Simulation summary

| Formula | Symmetry | System | Theory | r_min(Cl–Sb), charge state q = -1 [angstrom] |
|---|---|---|---|---|
| orthorhombic Sb2Se3 | Pnma | interstitial Cl | HSE06 | 2.83 |